Calculated properties

MoZrTi$_2$Si$_4$ (space group Pmm2, No. 25) by PBEsol => density of states within about 0.2 eV of the Fermi level 0.651 states/eV per atom
cuprite Cu$_2$O by PBEsol => lattice constant a 4.221 Å, density 6.319 g/cm³, mean distance to the nearest neighbour 1.828 Å; vs lab value: a = 4.27 Å (cubic, 300 K), density = 6 g/cm³ (293 to 298 K)
FeRuCl$_6$, 2D slab by PBEsol => work function 6.1 eV
Mn$_2$YGe$_2$C (space group P4/mmm, No. 123), ferromagnetic (001) planes stacked antiferromagnetically by RPBE => magnetic moment 0.0 μB per atom
CoMn$_2$O$_3$ (space group Immm, No. 71), biaxial ε$_∥$ = -2.4%, (001) plane by PBEsol => density of states within about 0.2 eV of the Fermi level 0.569 states/eV per atom, spin polarisation near the Fermi level 2.47 %, largest spin moment on one atom 3.997 μB, energy relative to the unstrained cell 7.582 meV/atom, mean in-plane stress, positive in tension -4.916 GPa
Cd$_2$Pt (space group Fm-3m, No. 225) by PET-OMat-S (machine-learned potential) => formation energy -0.2 eV per atom
Sn$_4$S$_7$Se (space group P3m1, No. 156) by rev-vdW-DF2 => electron effective mass 0.35 electron masses
Hf$_2$PbBaO$_6$ (space group P4/mmm, No. 123), biaxial ε$_∥$ = -1.6%, (001) plane by PBEsol => hole mass (harmonic mean over directions) 0.516 m_e, energy relative to the unstrained cell 9.841 meV/atom, mean in-plane stress, positive in tension -6.981 GPa
SnO2 (space group P42/nmc) by LDA => density 7.517 g/cm³, mean distance to the nearest neighbour 2.026 Å, lattice constant a 3.537 Å, lattice constant c 5.322 Å, mean distance from the Sn site to its 8 nearest neighbours 2.230 Å; vs lab value: SnO2 (tetragonal, hexagonal or orthorhombic): density = 6.95 g/cm³
BiAl3O6 (space group Pm) by PBEsol => formation energy -2.4 eV per atom
HfSnS4 (space group P3m1) by HSE06 => calculated smallest direct gap 2.642 eV
VNbSe4 (space group P21/c) by HSE06+D3(BJ) => largest spin moment on one atom 1.931 μB
tetragonal BaO2 (space group I4/mmm), -1% uniaxial strain along [100] by PBEsol => lattice constant c 6.761 Å, density 5.872 g/cm³, mean distance to the nearest neighbour 1.866 Å, shortest distance from O to its first shell of neighbours 1.478 Å, longest distance from O to its first shell of neighbours 1.478 Å, mean transverse strain 0.305 %; vs lab value: unstrained BaO2 (CaC2 type, I4/mmm): c = 6.841 Å; unstrained BaO2 (tetragonal, I4/mmm): density = 5.43 g/cm³
SnSi$_3$O$_8$ (space group C2, No. 5), biaxial ε$_∥$ = -2%, (001) plane by PBE => lattice constant a 7.187 Å, lattice constant b 7.157 Å, lattice constant c 7.362 Å, density 2.903 g/cm³, mean distance to the nearest neighbour 1.658 Å, shortest distance from Si to its first shell of neighbours 1.623 Å
TiMgS$_3$ (space group P1, No. 1) by r2SCAN => formation energy -1.5 eV per atom
Al$_4$TeSe$_2$S (space group P3m1, No. 156) by PET-OMat-S+D3(BJ) (machine-learned potential) => bulk modulus 28 GPa
MgSe$_2$O$_5$ (space group C2/c, No. 15), -1.2% axial strain in the [001] direction by PBEsol => energy relative to the unstrained cell 0.386 meV/atom, uniaxial stress, positive in tension -0.537 GPa
SnZnS$_3$ (space group P3m1, No. 156), initialized in the P3m1 phase by PBE+D3 (remark: doubtful: the gap is so narrow that the bands may be inverted) => electron effective mass 0.38 electron masses
In$_3$Pd$_5$ (space group Pbam, No. 55), biaxial ε$_∥$ = +1%, (010) plane by PET-OMat-S (machine-learned potential) => energy relative to the unstrained cell 1.941 meV/atom, mean in-plane stress, positive in tension 1.765 GPa
KCsSe (space group F-43m, No. 216) by PBEsol => formation energy -1.1 eV per atom
MoSi$_3$C$_4$ (space group P3m1, No. 156), +1.5% shear deformation between [11-20] and [1-100] by GFN1-xTB (tight binding) => calculated band gap 0.0 eV
MoWSe$_2$Te$_2$ (space group P-6m2, No. 187) by LDA => calculated band gap 0.8 eV
wurtzite SnC (space group P63mc) by HSE06@PBE => calculated smallest direct gap 1.502 eV
MgCd2Zn2S5 (space group R3m), at 6 GPa by WC => volume 21 Å³ per atom